Compound & Space group & Case & Functional & Calculated smallest valence-to-conduction band gap at the same k-point [eV] \\
\hline
Ba2Li2S5Zr & No. 12 & biaxially strained by +1% in the (001) plane & DFT-HSE06 & 2.212 \\